r2SCAN+rVV10 predicts that Na2CoSnO4 (C2/m) (-1% biaxial strain in the (001) plane) (remark: doubtful) has a hole mass (harmonic mean over directions) of 5.804 m_e.
PBE predicts that InScAl4N6 (Cm) has a hole mass (harmonic mean over directions) of 1.305 m_e.